Computed values

* α-cristobalite SiO2(101) slab bearing 4.9 single silanols (≡Si-OH) per square nanometer of surface, band of the antisymmetric C-H stretch of CH3 bonded to C (4 modes per cell) at the reacting site after the step O-H* + Hf(MeCp)2Me(OMe) → O-Hf(MeCp)2Me* + MeOH, lateral cell size 1.6 nm²: PBEsol (remark: such values missed their lab check in r2SCAN+rVV10; the product may have lower forms) intensity-weighted centroid of the harmonic frequencies 3025 cm⁻¹